Simulation summary

Crystal & System & Method & Remark & log10 D of the defect itself, not weighted by its concentration, in cm²/s at 300 °C along [11-1] \\
\hline
Si vacancy on the Si termination of C11b-phase MoSi2(112) & outermost atoms shifted to the lowest-energy configuration found without enlarging the as-cut cell & r2SCAN + transition-state theory with r2SCAN vibrations & this method missed its lab check on pure metals' adatoms; may depend on the cell's size; this form of the face wouldn't be stable in equilibrium & -10.5 \\